wolframite-type MgWO4 (P2/c), Au substituting for Mg, 1 in 4
functional: DFT (r2SCAN)
unit-cell edge length a: 4.747 angstrom
lattice constant b: 5.812 angstrom
c: 4.956 angstrom
mean dopant-site bond length (CN = 6): 2.236 angstrom
relative change in volume per atom: 4.235 %

O4 Pd1 Sr2 (Pbam), N_O center (next to 1 Pd), 1/16 substitution
functional: DFT (r2SCAN)
calculated largest E_g near the Fermi energy: 0.378 eV
calculated energy gap between occupied and unoccupied states: 0.378 eV

Fe4 Hf5 Zn1 (P4/mmm), (110)-oriented surface, film thickness 6.6 Å
functional: hybrid DFT (HSE06)
remark: doubtful
work function Φ: 4.3 eV

β-SrCN2, (11-20)-oriented surface, film thickness 7.9 Å
functional: SG4
remark: doubtful: it includes the strain energy of another functional's geometry
E_surf: 0.5 J m⁻²

Mg2 N2 Zn1 (C2/m), (100)-oriented surface, film thickness 4.6 Å
functional: MACE-MPA-0 (machine-learned potential)
E_surf: 1.6 J m⁻²

Ca1 F6 Si1 (R-3), neutral Vac_Ca center, relative to the pure elements, supercell of 32 atoms
functional: MACE-MPA-0 (machine-learned potential)
energy of formation: 12.5 eV

zinc-blende LiBr, Te_Br center, 1/27 substitution
functional: DFT (LDA)
total magnetic moment per cell: 1 μB
maximum atom-resolved spin moment: 0.329 μB

Ag4 Li1 Zn4 (I4/mmm)
functional: DFT (LDA)
remark: doubtful: it includes the strain energy of another functional's geometry
ΔE_f: -0.1 eV per atom

Mn1 P1 Rh1 (Pnma), (010)-oriented surface, film thickness 7.2 Å
functional: hybrid DFT (HSE06)
remark: doubtful: the result may owe much to the strain of another method's geometry
maximum atom-resolved spin moment: 3.974 μB

Hf6 Pt1 Sn1 (Pm-3), neutral Sn_Pt center, relative to the pure elements, supercell of 32 atoms
functional: hybrid DFT (HSE06)
remark: doubtful: it includes the strain energy of another functional's geometry
energy of formation: 0.9 eV

Sr2Au6Ge3 (P31m), neutral Au vacancy (10-fold site), 33-atom cell, from the pure elements
functional: r2SCAN+SOC
remark: doubtful: it includes the strain energy of another functional's geometry
energy of formation: 0.8 eV

Heusler ZrNi2Ga (Fm-3m), (110) surface, 6.4 Å film
functional: hybrid DFT (HSE06)
remark: doubtful: it includes the strain energy of another functional's geometry
E_surf: 1.7 J m⁻²

S2 Se4 Sn2 Ti1 (C2/m), 2D slab, number of layers: 2
functional: HSE06+D3
mean nearest-neighbour distance: 2.568 angstrom
thickness t measured between outermost atomic centres: 9.403 angstrom
average interlayer spacing: 6.288 angstrom

Ba2 Ga1 Pt1 (R3m), (11-20)-oriented surface, film thickness 9.0 Å
functional: hybrid DFT (HSE06)
work function Φ: 2.6 eV

Ag1 As6 Au1 Ca4 Cu8 (I-42m)
functional: MS-PBEl
remark: doubtful: it includes the strain energy of another functional's geometry
ΔE_f: -0.5 eV per atom

P1 Pd1 Sr1 (P63/mmc)
functional: DFT (r2SCAN)
atomic volume: 22 Å^3/atom

La2Pd4InGe3 (P-4m2), neutral Pd vacancy (site 2 of 3), 30-atom cell, from the pure elements
functional: DFT-PBEsol
energy of formation: 1.8 eV

Ag2 Ge1 Hg1 S3 Se1 (Cm), (010)-oriented surface, film thickness 15.9 Å
functional: DFT (r2SCAN)
E_surf: 0.3 J m⁻²

Cs1 Ga1 Hg2 Se4 (I222)
functional: DFT-PBEsol
ΔE_f: -0.6 eV per atom

Bi5 Pd2 Sb1 Zr4 (Fmm2)
functional: DFT (r2SCAN)
density of states N(E) averaged over approximately E_F ± 0.4 eV: 0.538 states/eV per atom
mixing enthalpy with respect to P-4m2 Zr2PdSb3 and P-4m2 Zr2PdBi3: 10.15 meV per atom

Al3 As5 B1 In1 (R3m), (11-20)-oriented surface, film thickness 7.9 Å
functional: hybrid DFT (HSE06)
calculated direct band gap: 1.763 eV

Ag2 Cu1 P1 Te4 (I-4), neutral Kr_i center, relative to the pure elements, supercell of 32 atoms
functional: N12
remark: doubtful: it includes the strain energy of another functional's geometry
energy of formation: 2.0 eV

Ag5Cu (P4/mmm), (110) surface, 4.0 Å film
functional: hybrid DFT (HSE06)
calculated band-gap energy: 0.0 eV

Ag2 F6 Ir1 (P-31m), Pb_Ag center, 25% Pb substitution
functional: DFT (r2SCAN)
density of states N(E) averaged over approximately E_F ± 0.4 eV: 0.596 states/eV per atom
spin polarization near the Fermi level: -40.47 %
total magnetic moment per cell: 1 μB
maximum atom-resolved spin moment: 0.271 μB